DFT results

ZrN (zirconium(III) nitride) [Fm-3m], substitutional Ga impurity at the N site by RPBE on r²SCAN geometries (remark: not checked against measurements) => Ga impurity formation energy, referenced to bulk Ga and N<sub>2</sub> 5.90 eV
Al(CH<sub>3</sub>)Br* → AlBr* + CH<sub>3</sub>* on aluminum-terminated D0₂₃-phase ZrAl<sub>3</sub>(110) by r²SCAN+rVV10//rev-vdW-DF2 (remark: the same calculation in rev-vdW-DF2 missed its lab check) => forward barrier E<sub>a</sub>,fwd, referenced to the adsorbed reactant 0.43 eV
reaction Ir(MeCp)(chd)* → Ir(chd)* + (MeCp)* on Ir(100), chd: 1,3-cyclohexadiene by RPBE//rev-vdW-DF2 (remark: this method puts whole depositions too far uphill; an adsorbate's ring lies on the surface, and has nearly left its metal) => Δ<sub>r</sub>E for separately adsorbed species -1.43 eV
IrAl<sub>3</sub> [P6<sub>3</sub>/mmc], freestanding 0.39 nm (0001) film, conduction along [1-100] at 300 K, slab of 3 atomic layers cleaved to leave Al 1.32 Å above the underlying Al/Ir plane on each face by PBEsol + non-self-consistent spin-orbit coupling on rescaled r²SCAN geometries (remark: not checked against measurements; run without spin, though it may be magnetic) => G<sub>ball</sub>/W (ΔE<sub>F</sub> = -0.2 eV) 2.22 G₀/nm, G<sub>ball</sub>/W (ΔE<sub>F</sub> = -0.1 eV) 2.41 G₀/nm, G<sub>ball</sub>/W (ΔE<sub>F</sub> = +0.1 eV) 4.25 G₀/nm, G<sub>ball</sub>/W (ΔE<sub>F</sub> = +0.2 eV) 4.17 G₀/nm
cubic yttrium(III) oxide, substitutional Fe impurity at the Y site, lattice site of multiplicity 8 and Wyckoff letter a, bonded to 6 O, bond lengths averaging 2.28 Å by r²SCAN with HSE06 band edges (remark: the carriers may be the host's own; a charge may not be stable; this method missed its lab check) => lowest stable charge state q -2 e
gallium dangling bond back-bonded to three nitrogen atoms near the interface of SiO<sub>2</sub> with the (1-100) surface of GaN, 0.7 Å into the GaN from interface 2, total charge +1, reaction: Ga-H + H on an anion → bare Ga + H2 by HISS (remark: one path at one site in one model; the reactants have a lower arrangement; not checked against measurements) => initial state (IS) energy with the zero set at the noninteracting neutral dangling bond, gas-phase H<sub>2</sub> and GaN valence-band-edge hole -3.11 eV
vacancy-compensated Ba-doped Pca2₁ ZrO<sub>2</sub>, Ba on 6.25% of cation sites and vacancies on 3.12% of O sites, (001) film, -2% biaxial strain, one Zr<sub>30</sub>Ba<sub>2</sub>O<sub>62</sub> SQS, lowest-barrier unconstrained switching path found, 32 f.u. by HSE06 on r²SCAN+rVV10 geometries => calculated band gap (at the transition state) 5.15 eV
amorphous In-Zn-O with In:Zn = 2:1, O atom (bonded to 2 In and 2 Zn at 2.00 to 2.25 Å), pristine structure from quench run 5 by r²SCAN with semicore states (remark: such values missed their lab check; a learned potential made the glass) => oxygen-17 quadrupolar coupling C_Q 1.91 MHz
Mo2N [I41/amd], Fe migration by the interstitial mechanism by RPBE on r²SCAN geometries (remark: not checked against measurements; the host's order may not be its lowest; the perfect host can distort, which makes this less sure) => barrier to long-range 3D migration 1.08 eV, highest saddle-point energy along the Fe diffusion path relative to bulk Fe 4.24 eV
4H-SiC (space group P6₃mc) in which Mg replaces 6.25% of the C atoms (3.0×10²¹ cm⁻³), periodic array of neutral dopants, site beside 4 Si (quasi-cubic), at the undoped r2SCAN lattice, site symmetry 1, no spin-orbit coupling by DFT (r2SCAN) (remark: not checked against measurements; the structure may be peculiar to so small a cell; another form is close in energy, and other methods may prefer it) => shift of the lowest VBM sublevel (doped − undoped) -0.227 eV, Bloch spectral weight of the lowest level of the split VBM 39 %, doping-induced shift of the second-lowest sublevel of the split valence band edge -0.171 eV, spectral weight carried by the second-lowest component of the split valence band maximum 32 %
clean cubic TaN(100) in a distorted geometry, C atom (bonded to N and 3 C; one of 2 alike) of intact adsorbed W(NtBu)2(NMe2)2, at a coverage of 0.65/nm² by r²SCAN ΔSCF on r²SCAN+rVV10 geometries (remark: not checked against measurements; the thin slab distorts; the surface is metastable, as it has a lower form; the slab is probably too thin, so it may be 0.4 eV off; at best metastable, as a reacted form is lower; a bond of the surface opens; the hole is probably overscreened in this small cell; a charge-transfer final state, so the main line may lie higher) => core-level C 1s binding-energy shift (relative to C bonded to N and 3 C in gaseous W(NtBu)2(NMe2)2, after adding the adsorbate-free surface's work function) -0.90 eV, final-state (screening) part of the C 1s shift (relative to C bonded to N and 3 C in gaseous W(NtBu)2(NMe2)2, after adding the adsorbate-free surface's work function) -1.35 eV
zinc-blende gallium monoarsenide [F-43m], Ga on the As site next to a substitutional C impurity at the As site, charge 0, spin 1/2, about Cs symmetry, nucleus: Ga with 3 Ga at 2.38 to 2.52 Å, part of the defect and with the most spin by PBEsol on HSE06 geometries (remark: probably depends on the cell's size; the isotropic part lacks core polarization) => ⁶⁹Ga isotropic hyperfine coupling -30.1 MHz, dipolar hyperfine coupling T(⁶⁹Ga) (A∥ = A<sub>iso</sub> + 2T) 60.9 MHz
hydroxyl-free, siloxane-reconstructed α-quartz SiO<sub>2</sub>(0001) surface, Cl atom (bonded to Al; one of 3 alike) of intact adsorbed AlCl3, at a coverage of 0.70/nm² by r²SCAN ΔSCF on r²SCAN+rVV10 geometries (remark: its lab check passed, but had no case like this) => Cl 2p3/2 core-level binding energy (CLBE, from the surface's pre-adsorption vacuum level, aligned to one measured peak) 204.50 eV
zinc-blende indium monophosphide, substitutional Be impurity at the In site, charge -1, atom: In with 4 P at 2.56 to 2.58 Å, 4.1 Å from the defect by r²SCAN ΔSCF (remark: such values missed their lab check, which had only other elements; one k-point can split like atoms by about 0.3 eV) => In 3d binding energy shift with respect to the pristine bulk -0.27 eV, initial-state In 3d binding-energy shift with respect to the pristine crystal -0.27 eV, screening contribution to the In 3d binding-energy shift with respect to the pristine crystal 0.00 eV
bilayer of boron phosphide on WSSe (Se-W-S from the bottom) with its upper layer shifted 5/6 of the cell's long diagonal from AbA Ab stacking, sites lettered from the bottom, anions in capitals, strained to a common lattice, AbA Bc is at 1/3 by r²SCAN+rVV10 (remark: not checked against measurements) => stacking energy relative to AbA Bc 37.98 meV per unit cell, interlayer separation measured between the facing planes of atoms 3.650 Å, potential step ΔV (upper minus lower vacuum) -625.8 mV
hexagonal boron nitride, N vacancy next to a substitutional C impurity at the B site, at the measured lattice, charge 0, atom: N with 1 C at 1.38 Å and 2 B at 1.46 to 1.47 Å, 1.4 Å from the defect by PBEsol ΔSCF on r²SCAN geometries (remark: such values missed their lab check) => N 1s binding energy shift with respect to the pristine bulk 0.72 eV